## c-Si, C interstitial paired with a substitutional Au dopant (Cᵢ–Au_Si), charge state 0, total spin 3/2, point group approx. Cs
PBEsol on HSE06 geometries results
remark: a state with opposed spins is lower; the ground state is unsure; not a gapped ground state in this method
net spin on all the Au atoms: 0.24 electrons
net spin on all the C atoms: 0.44 electrons
net spin on all the Si atoms: 2.32 electrons

## monoclinic Ga1 In1 O4 Zn1 (space group P2/m), Au-on-Ga substitution (AuGa), spin-1/2 centre with charge +1 and pseudo-Cs symmetry, Ga/Zn row-ordered structure
PBEsol on HSE06 geometries results
net spin on all the Au atoms: 0.23 electrons
net spin on all the Ga atoms: 0.00 electrons
net spin on all the In atoms: 0.00 electrons
net spin on all the O atoms: 0.70 electrons
net spin on all the Zn atoms: 0.07 electrons

## monoclinic HfO₂ (space group P2₁/c), Au-on-Hf substitution (AuHf), q = -2, S = 1/2, approximately C1 symmetry
r2SCAN on HSE06 geometries results
net spin on all the Au atoms: 0.52 electrons
net spin on all the Hf atoms: 0.03 electrons
net spin on all the O atoms: 0.45 electrons